| Compound | Space group | System | Functional | Remark | Result |
|---|---|---|---|---|---|
| cobalt disilicide | Fm-3m | freestanding 0.82 nm (111) film, 8 atomic planes, both surfaces truncated at the Si plane 1.53 Å above the next Si plane | RPBE on rescaled r²SCAN geometries | this method missed its lab check on elements' work functions | electron work function 5.52 eV |
| pseudomorphic Co on Pd(110) | - | 3 monolayers | r²SCAN+rVV10 | the slab's magnetism may be an artefact; two layers have merged into one denser, buckled layer | work function, φ 4.85 eV; nearest-neighbour distance between first-layer atoms and substrate Pd atoms 2.49 Å; Bader charge per atom in the first layer 0.28 e; abs(m_s) per atom in the topmost layer, Hirshfeld partitioning 2.04 Bohr magnetons; E_d − E_F of the surface layer -1.99 eV |
| PhEt overlayer on Mo(110) | - | 1.75 nm² cell, PhEt: ethylbenzene | rev-vdW-DF2 | at best metastable in rev-vdW-DF2; a forced packing, past saturation | φ (coverage 3.4 nm⁻²) 3.18 eV; average net Bader charge on each adsorbate at 3.4 nm^-2 -0.91 e |
| clean Ru(0001) | - | inhibitor layer of 3-hexyne (bound by hexyne → C6H9* + ½ H2), 1.57 nm² supercell, coverage of 0.6 molecules/nm² | r²SCAN+rVV10 | - | work function φ 4.58 eV |
| iridium | Fm-3m | freestanding 0.77 nm (100) film, 4 monolayers | RPBE on rescaled r²SCAN geometries | this method missed its lab check on elements' work functions | electron work function 5.44 eV |
| adlayer of Me-amd on Al-terminated RuAl(100) | - | 1.07 nm² cell, Me-amd: N,N'-dimethylacetamidinate | rev-vdW-DF2 | - | φ (coverage 3.7 nm⁻²) 1.81 eV; average net Bader charge on each adsorbate at 3.7 nm^-2 -1.01 e |
| pseudomorphic Ti on clean ZrN(100) | - | 1 ML coverage | r²SCAN+rVV10 | - | work function, φ 3.71 eV; nearest-neighbour distance between first-layer atoms and substrate N atoms 2.01 Å; Bader charge per atom in the first layer 0.38 e; abs(m_s) per atom in the topmost layer, Hirshfeld partitioning 0.76 Bohr magnetons; E_d − E_F of the surface layer 0.96 eV |
| CoAl(110) slab with Al/Co termination and a CH2CHCH2 adsorbate layer | - | lateral cell area: 0.91 nm² | rev-vdW-DF2 | - | φ (coverage 1.1 nm⁻²) 4.52 eV; average net Bader charge on each adsorbate at 1.1 nm^-2 -0.50 e; φ (coverage 2.2 nm⁻²) 4.20 eV; average net Bader charge on each adsorbate at 2.2 nm^-2 -0.55 e; φ (coverage 3.3 nm⁻²) 4.00 eV; average net Bader charge on each adsorbate at 3.3 nm^-2 -0.56 e |
| pseudomorphic Cu on monolayer h-BN | - | θ = 2 ML | r²SCAN+rVV10 | - | work function, φ 4.95 eV; nearest-neighbour distance between first-layer atoms and substrate N atoms 3.19 Å; Bader charge per atom in the first layer 0.00 e; abs(m_s) per atom in the topmost layer, Hirshfeld partitioning 0.00 Bohr magnetons; E_d − E_F of the surface layer -2.60 eV |
| single Ti atom on unsupported graphene with a six-carbon pore, one hexagon in size, whose 6 pore-edge atoms are substituted by O | - | adsorbed state, 66-atom supercell of the sheet | r²SCAN+rVV10 | - | WF, atom side 3.24 eV |
| Hf(0001) substrate with a pseudomorphic Re coating | - | θ = 2 ML | r²SCAN+rVV10 | the slab's magnetism may be an artefact | work function, φ 4.57 eV; nearest-neighbour distance between first-layer atoms and substrate Hf atoms 2.94 Å; abs(m_s) per atom in the topmost layer, Hirshfeld partitioning 0.00 Bohr magnetons; E_d − E_F of the surface layer -1.02 eV |
| TaN | P-6m2 | free-standing 0.87 nm diameter [0001] nanowire, 16 atoms per repeat, as Ta8N8 | RPBE on rescaled r²SCAN geometries | this method missed its lab check on elements' work functions | electron work function 4.17 eV |
| atomic hydrogen adsorbed as a layer on Cu(111) | - | lateral cell area: 0.9 nm² | rev-vdW-DF2 | - | φ (coverage 1.1 nm⁻²) 5.01 eV; average net Bader charge on each adsorbate at 1.1 nm^-2 -0.27 e; φ (coverage 4.4 nm⁻²) 5.04 eV; average net Bader charge on each adsorbate at 4.4 nm^-2 -0.27 e; φ (coverage 6.7 nm⁻²) 5.05 eV; average net Bader charge on each adsorbate at 6.7 nm^-2 -0.26 e |
| pseudomorphic titanium on the bare (100) face of cubic-phase TaN | - | 1 ML coverage | r²SCAN+rVV10 | depends on the slab's thickness, as the crystal is unstable; a soft, vacancy-free slab, unlike the real crystal; the slab's layers can slide, which moves energies by 0.2 eV | work function, φ 3.79 eV; nearest-neighbour distance between first-layer atoms and substrate N atoms 2.09 Å; Bader charge per atom in the first layer 0.80 e; abs(m_s) per atom in the topmost layer, Hirshfeld partitioning 0.73 Bohr magnetons; E_d − E_F of the surface layer 0.90 eV |
| layer of atomic chlorine adsorbed on the silicon-terminated (10-11) face of hexagonal MoSi2 | - | lateral cell area: 1.07 nm² | rev-vdW-DF2 | the surface itself rearranges | φ (coverage 5.6 nm⁻²) 5.46 eV; average net Bader charge on each adsorbate at 5.6 nm^-2 -0.69 e; φ (coverage 7.5 nm⁻²) 5.46 eV; average net Bader charge on each adsorbate at 7.5 nm^-2 -0.68 e; φ (coverage 9.4 nm⁻²) 5.36 eV; average net Bader charge on each adsorbate at 9.4 nm^-2 -0.69 e |
| Ta(110) substrate with a pseudomorphic Rh coating | - | θ = 2 ML | r²SCAN+rVV10 | - | work function, φ 5.00 eV; nearest-neighbour distance between first-layer atoms and substrate Ta atoms 2.61 Å; Bader charge per atom in the first layer -0.45 e; abs(m_s) per atom in the topmost layer, Hirshfeld partitioning 1.28 Bohr magnetons; E_d − E_F of the surface layer -1.59 eV |